At the r2SCAN+U level, MnIn2TeO8 (Cmmm) shows a magnetic moment per atom of 0.00 μB per atom.
According to r2SCAN+rVV10, BaZnP (C2/m) has an imaginary dielectric function ε2 (interband only) at 0.5 eV of 1.6, an imaginary dielectric function ε2 (interband only) at 0.75 eV of 2.7, an imaginary dielectric function ε2 (interband only) at 1 eV of 3.8, an imaginary dielectric function ε2 (interband only) at 1.25 eV of 7.0, an imaginary dielectric function ε2 (interband only) at 1.5 eV of 6.1 and an imaginary dielectric function ε2 (interband only) at 2 eV of 6.4.
At the HSE06 hybrid DFT level, HfI2Cl2 (P2/c) shows a calculated smallest direct gap of 3.38 eV, a calculated fundamental gap including spin–orbit effects of 3.18 eV and a calculated smallest direct gap including spin–orbit coupling (SOC) of 3.22 eV.
At the r2SCAN meta-GGA level, MnPdTe (F-43m) shows a shear modulus G of 17.6 GPa, a Young's modulus of elasticity of 49.5 GPa, a Poisson's ratio (μ) of 0.41, a ρ of 7.61 g/cm³, a bulk modulus −V(∂P/∂V) of 89.7 GPa and a universal elastic anisotropy index of 0.59.
According to r2SCAN+U+rVV10, silver vanadium chloride (Ag3VCl7) (Cm) has a ΔE_hull of 79 meV atom⁻¹ and a ρ of 3.85 g/cm³.
At the r2SCAN+rVV10 level, rubidium sodium silver chloride (RbNaAgCl3) (P21/m) shows an electron density-of-states effective mass of 0.61 m0, an effective conduction band density of states (300 K) of 1.2e+19 cm⁻³, a ΔE to next CB of 2.23 eV, a hole eff. mass of 3.8 m0, a hole DOS effective mass of 6.1 m0 and a hole effective density of states (Nv) at room temperature of 3.8e+20 cm⁻³.
According to r2SCAN meta-GGA, Ca2Pd3Cu (R-3m) has an imaginary dielectric function ε2 (interband only) at 3 eV of 10 and an imaginary dielectric function ε2 (interband only) at 5 eV of 5.1.
According to HSE06 hybrid DFT, Ba2N2Te (C2/m) has a calculated VBM–CBM gap of 1.25 eV.
According to r2SCAN meta-GGA, Y9AlSi3S21 (R3) has a VB1–VB2 splitting of 0.00 eV.
According to r2SCAN meta-GGA, LaRhCuSn2 (P4/nmm) has a maximum ρλ over the transport axes of 22.9 ×10⁻¹⁶ Ω m².
At the r2SCAN+rVV10 level, the 99Ru Mössbauer spectrum of calcium ruthenium fluoride (CaRuF6) (C2/m) shows a Ru isomer shift δ (vs. Ru metal) of -0.31 mm/s, a Mössbauer quadrupole coupling of ruthenium of 1.68 mm/s, a Vzz at the Ru nucleus of 21.7 ×10²¹ V/m² and a quadrupole asymmetry parameter for ruthenium of 0.09.
According to r2SCAN+rVV10, strontium platinum antimonide (Sr3Pt4Sb4) (Immm) has an unscreened free-carrier plasma energy ħω_p of 3.41 eV, a lowest bare plasma energy over all polarisations of 2.26 eV, a lowest volume plasmon energy Ep of 12.89 eV, a negative of the ratio of the real to the imaginary part of the permittivity at 633 nm of 0.34, a solar absorptance of an opaque sample of 47 % and a daylight transmission at 10 nm thickness of 43 %.
At the r2SCAN meta-GGA level, Si (Cmcm) shows an average electron effective mass of 0.99 m0. As measured, Si (phase not stated) has an electron mass of 0.19 m_e (lowest value of the anisotropic mass).
At the r2SCAN+rVV10 level, Cs3Re2OCl10 (I4/mmm) shows a Vzz at the Re nucleus of 26.4 ×10²¹ V/m², a quadrupole asymmetry parameter for rhenium of 0.21, a magnitude of e²qQ/h at the Re site of 1239 MHz, a highest Re NQR frequency of 368 MHz, a Vzz at the O nucleus of -4.28 ×10²¹ V/m² and a quadrupole asymmetry parameter for oxygen of 0.15.
At the r2SCAN meta-GGA level, Mn3RuPt12 intermetallic (P4/mmm) shows a ⟨q_Bader⟩(Mn) of 1.12 e, a ⟨q_Bader⟩(Ru) of 0.62 e and a ⟨q_Bader⟩(Pt) of -0.33 e.
At the r2SCAN meta-GGA level, Au5ZnIn intermetallic (Cmcm) shows a maximum ρλ over the transport axes of 13.4 ×10⁻¹⁶ Ω m².